1. elemental silicon, Ge_{Si}-N_{Si}, charge 0, spin 1/2, about C3v symmetry, nucleus: Si with 4 Si at 2.34 to 2.36 Å, 3.84 Å from the atom with the most spin, mean of 6 alike: PBEsol on HSE06 geometries (remark: sensitive to the k-mesh; the isotropic part lacks core polarization) Fermi-contact hyperfine coupling a for silicon-29 -4.09 MHz, silicon-29 dipolar hyperfine coupling constant (A∥ − A_iso)/2 0.23 MHz